| Crystal | Space group | Functional | Bulk elastic modulus [GPa] |
|---|---|---|---|
| CsKS | P4_2/mmc | DFT-PBEsol | 17 |